First-principles data

At the r2SCAN+rVV10//rev-vdW-DF2 level, the reaction CH2CCHCH* + O* → CHCHCCH* + OH* on Ru(10-15) (remark: not checked against measurements) shows a ΔE<sub>r</sub> (each adsorbed species calculated separately) of 0.08 eV.
At the rev-vdW-DF2 level, the bond scission of adsorbed RhH(PF<sub>3</sub>)<sub>3</sub> that gives Rh(PF<sub>3</sub>)<sub>3</sub>* and H* on rhodium (111) (remark: this method puts whole depositions too far uphill; a bond is so stretched that an adsorbate may be little more than its pieces) shows a ΔE<sub>r</sub> (each adsorbed species calculated separately) of -0.35 eV.